Calculations on C1 La6 N2 O3 in C2/m with OFR2 yield a DOS within ~0.4 eV of EF of 0.259 states/eV per atom.
With r²SCAN, we obtain for a lithium-for-zinc substitution in Cu3 Zn1 in I4/mmm (1 in 9) a DOS within ~0.4 eV of EF of 0.275 states/eV per atom.
Calculations on a neutral yttrium antisite on the palladium site (site 3 of 4) in Nb2 Pd9 Y1 in I4/mmm (24-atom cell) with r²SCAN yield a DOS within ~0.4 eV of EF of 0.473 states/eV per atom.
Calculations on a lithium-for-palladium substitution (4-fold site) in As4 Fe1 La2 Pd3 in C222 (1 in 9) with GGA-PBEsol (remark: not the ground state) yield a DOS within ~0.4 eV of EF of 0.587 states/eV per atom, a spin polarisation in the vicinity of the Fermi level of -33.10 %, a cell spin magnetic moment of 6.16 μB and a largest local magnetic moment (spin contribution) of 2.054 μB.
Calculations on a neutral silicon antisite on the copper site in Ba1 Cu1 Si1 in P2_13 (24-atom cell) with rev-vdW-DF2 yield a DOS within ~0.4 eV of EF of 0.533 states/eV per atom.
With HISS, we obtain for Mo3 S5 Se5 Ta2 in Cm a DOS within ~0.4 eV of EF of 0.241 states/eV per atom.
With r²SCAN, we obtain for a neutral In interstitial in Ag12CuIn3 in P4/mmm (32-atom cell) a DOS within ~0.4 eV of EF of 0.275 states/eV per atom.
Calculations on a neutral vacancy on the germanium sublattice in Ge1 Ni1 Sn2 Sr1 in I4mm (25-atom cell) with r2SCAN+rVV10 yield a DOS within ~0.4 eV of EF of 0.363 states/eV per atom.
Calculations on a neutral gallium antisite on the iron site in C1 Cr1 Fe2 Ga1 in P4/mmm (30-atom cell) with HSE yield a DOS within ~0.4 eV of EF of 0.319 states/eV per atom, a spin polarisation in the vicinity of the Fermi level of -8.12 %, a cell spin magnetic moment of 42.43 μB and a largest local magnetic moment (spin contribution) of 2.558 μB.
Calculations on a neutral vacancy on the platinum sublattice in Pd7 Pt2 in P-31m (27-atom cell) with r2SCAN+SOC yield a DOS within ~0.4 eV of EF of 1.539 states/eV per atom.
Calculations on a bismuth-for-vanadium substitution in O4 V2 Zn1 in I4_1/amd (1 in 8) with HSE yield a DOS within ~0.4 eV of EF of 0.001 states/eV per atom, a cell spin magnetic moment of 2 μB and a largest local magnetic moment (spin contribution) of 1.632 μB.
Calculations on Cl substituting for Se in Sc4As3Se in Pm-3m (1 in 4) with GGA-PBEsol yield a DOS within ~0.4 eV of EF of 0.277 states/eV per atom.
With GGA-PBEsol, we obtain for neutral oxygen at an interstitial site in Au5 Cr1 in Cmmm (24-atom cell) a DOS within ~0.4 eV of EF of 0.451 states/eV per atom, a spin polarisation in the vicinity of the Fermi level of -4.09 %, a cell spin magnetic moment of 1.578 μB and a largest local magnetic moment (spin contribution) of 3.646 μB.
Calculations on a neutral Ga vacancy in Y2ScGa2 in P4/mbm (30-atom cell) with r2SCAN+SOC yield a DOS within ~0.4 eV of EF of 0.810 states/eV per atom.
Calculations on neutral interstitial aluminum in Ag5 Al1 in P4/mmm (24-atom cell) with r²SCAN yield a DOS within ~0.4 eV of EF of 0.231 states/eV per atom.
Calculations on a neutral vacancy on the silicon sublattice in Al4 Pt1 Si1 in P4/mmm (24-atom cell) with SCAN+rVV10 yield a DOS within ~0.4 eV of EF of 0.288 states/eV per atom.